Simulation summary

a-InGaZnO (In:Ga:Zn = 2:3:1), Ga atom (bonded to 5 O; to 6 O without the defect; 3.97 Å from the defect) at an O vacancy (charge +2; the missing O was bonded to 3 In and 1 Ga; nearest metals In at 2.4 Å, In at 2.4 Å, In at 2.5 Å, Ga at 2.6 Å and Ga at 2.6 Å)
functional: r2SCAN
remark: such values missed their lab check; a learned potential made the glass; includes a lasting rearrangement of the glass
nuclear quadrupole coupling constant C_Q of ⁷¹Ga: 13.5 MHz
electric field gradient asymmetry parameter: 0.59

AlN(10-10):NH2,H (NH2 on each top Al, H on each top N), recoil ejection of H from the surface, outermost H coordinated to 1 N of the surface, kicked straight out along the normal, lateral cell area 0.93 nm², 0 K
functional: RPBE on r²SCAN geometries
remark: not checked against measurements
single-point removal energy of neutral H with no geometry optimization: 4.88 eV

Zr migration along the Σ5 (210)[001] symmetric tilt grain boundary in fcc Rh
functional: RPBE
remark: the same calculation in r2SCAN missed its lab check
relative energy of substitutional Zr, referenced to the most stable Zr state there: 0.00 eV
substitutional zirconium–rhodium vacancy pair energy relative to the most stable zirconium state there: 0.19 eV
energy of the Zr interstitial/interstitialcy relative to the lowest-energy Zr configuration there: 0.91 eV

amorphous In-Ga mixed oxide with a molar In-to-Ga ratio of 2:1, O atom (bonded to 1 In and 2 Ga; 3.48 Å from the defect) at an O vacancy holding one H (charge -1; as H on metal; the missing O was bonded to 2 In and 1 Ga; nearest metals Ga at 1.6 Å, In at 1.9 Å, In at 2.4 Å, In at 3.1 Å and Ga at 3.1 Å)
functional: HSE06 on r²SCAN geometries
remark: such values missed their lab check; a learned potential made the glass; metals trap two of the electrons, and in HSE06 such forms are almost never as stable as charge +1
¹⁷O quadrupole coupling constant (C_Q): 5.51 MHz

a-In2O3, O atom (bonded to 4 In; 3.86 Å from the defect) at interstitial H (charge -1; as a hydroxyl; nearest metals In at 2.3 Å, In at 2.6 Å, In at 2.7 Å, In at 2.9 Å and In at 3.0 Å)
functional: LAK on r²SCAN geometries
remark: such values missed their lab check; a learned potential made the glass; metals trap two of the electrons, and in HSE06 such forms are almost never as stable as charge +1; includes a lasting rearrangement of the glass
¹⁷O quadrupole coupling constant (C_Q): -1.70 MHz

amorphous Ga-Zn mixed oxide with a molar Ga-to-Zn ratio of 1:2, Ga atom (bonded to 4 O at 1.82 to 1.89 Å), pristine structure from quench run 6
functional: LAK on r²SCAN geometries
remark: such values missed their lab check; a learned potential made the glass
nuclear quadrupole coupling constant C_Q of ⁷¹Ga: -11.1 MHz

alpha-quartz SiO2 [P3221], B on Si's site next to interstitial K, in its lowest form at each charge
functional: HSEsol
remark: the supercell may bias an open shell's anisotropy; not checked against measurements
lowest principal elastic dipole moment at charge +1 and EF = Ev (positive sign: defect expands the lattice): -3.2 eV
elastic dipole P_mid (intermediate eigenvalue, positive for outward expansion of the crystal), charge +1, EF = VBM: 9.7 eV
P_max(q = +1, EF = E_VBM), largest eigenvalue of the elastic dipole tensor (positive = expansion): 14.6 eV

gold cluster (n = 3) on a monolayer MoTe2 support, lowest-lying isomer found, unreacted with the support
functional: rev-vdW-DF2
remark: the same calculation in r2SCAN+rVV10 missed its lab check; a cluster changed between flat and heaped in this method; the flat form may be barely stable, or a saddle
average adatom–adatom binding energy per atom of the cluster, isolated-adatom reference (positive = attractive): 0.71 eV
energy cost of splitting off one atom as an isolated adatom: 0.87 eV
E/atom above the bulk metal: 1.39 eV
cohesive energy per atom of the adsorbed cluster, including its bonding to the surface, vs. free atoms (positive = bound): 1.98 eV

Si substituting for W in amorphous W64B20N16, arithmetic mean over sites
functional: r2SCAN
remark: a learned potential made the glass
q_Bader(Si): 0.42 e
VB(Si): 11.6 Å³
local magnetic moment of Si: 0 μB
distance between Si and the closest atom: 2.16 angstrom

extra H atom at an interstitial site inside free-standing monolayer GaS
functional: r²SCAN+rVV10 with spin–orbit coupling
remark: one charge is never the lowest in HSE06 (negative U); such values missed their lab check
transition level ε(0/+) measured from the VBM: 1.73 eV
transition level ε(0/+) measured down from the CBM: 1.07 eV
(+1/0) transition level referenced to vacuum: -4.76 eV
transition level ε(-/0) measured from the VBM: 1.41 eV
transition level ε(-/0) measured down from the CBM: 1.39 eV
(0/-1) transition level referenced to vacuum: -5.08 eV

Al [Fm-3m], adsorbed O* on the (111) facet, non-reconstructed (332) vicinal, 13.1 Å terraces between close-packed type-B steps with triangular microfacets, O binding to 2 Al on the step edge and 1 at the step bottom, O–O spacing 8.5 Å along the step
functional: r²SCAN+rVV10 on rescaled PBEsol geometries
remark: not checked against measurements
relative energy ΔE with respect to the most favorable terrace site: 0.13 eV

gas-phase reaction of dicarbonyl(cyclopentadienyl)ethylruthenium with CH3SH to form Ru(C2H5)(CH3S)(CO)2 and cyclopentadiene
functional: ωB97M-V//ωB97X-D3(BJ)
remark: this method missed its lab check on transition metals' reaction enthalpies
ΔHr(T = 298 K): 140.1 kJ mol⁻¹
ΔG of reaction at 100 °C and 1 bar: 134.5 kJ mol⁻¹
ΔG of reaction at 200 °C and 1 bar: 133.0 kJ mol⁻¹
ΔG of reaction at 300 °C and 1 bar: 131.7 kJ mol⁻¹
ΔG of reaction at 400 °C and 1 bar: 130.4 kJ mol⁻¹